At the MS-B86bl level, AuCu2AsTe4 [I-42m, #121] shows a density of electronic states g(E) within roughly 0.2 eV on either side of the Fermi level of 0.312 states/eV per atom.